Simulation summary

## CoOF [Pmn21]
r²SCAN+U results
density: 4.97 g/cm³
energy above competing phases: 90 meV/atom

## ordered NbGaGe0.5Si0.5 [Pmma]
DFT (r2SCAN) results
volume: 15.8 Å³ per atom

## Au1 In2 Li1 [Fm-3m]
r²SCAN+rVV10 results
volume: 19.1 Å³ per atom

## TiNb6MoO20 [Pm]
rev-vdW-DF2 results
net magnetic moment: 0.00 μB per atom

## C2 Nb1 V1 (10-14) surface [R-3m]
the study of adsorption in HSE06+D4 (starting from r²SCAN's structures) results
adsorption energy of H by HSE06+D4: 0.01 eV

## tetragonal sodium tetrahydroborate [P4_2/nmc]
r²SCAN+rVV10 results
shear modulus: 13 GPa
Young's modulus: 34 GPa

## PbS [Cmcm], (010) surface
r²SCAN+rVV10 results
surface energy: 0.25 J/m²

## Li1 Mn1 Pd2 [Fm-3m]
DFT (r2SCAN) results
volume: 14.1 Å³ per atom

## Na3 O12 Sc2 V3 [Ia-3d]
DFT (r2SCAN) results
bulk modulus: 80 GPa

## rutile TiO2 [P42/mnm], element: O, temperature: 1200, vacancies: 2
PET-MAD corrected by r²SCAN+U, by classical dynamics results
remark: from simulated cells that differ widely
log10 of O's tracer diffusion coefficient (or its upper limit) at 1200 K with 2% of its sites empty, in dynamics under a potential corrected by DFT: -8.45 cm²/s
log ionic conductivity of O (or its upper limit) at 1200 K with 2% of its sites empty: -2.87 log₁₀ of S/cm
activation energy of O's diffusion with 2% of its sites empty, in dynamics under a potential corrected by DFT: 1.06 eV

## Ba2 Mn1 O6 Ti1 [R3m], V(O) (q = 0) defect, O-rich
DFT (r2SCAN) results
formation energy: 3.22 eV

## Gd2 Na1 Os5 Si5 [P4/nmm]
DFT (r2SCAN) results
elongation of the equilibrium shape: 1
share of the equilibrium shape on its main form of face: 82 %
mean surface energy of the equilibrium shape: 0.60 J/m²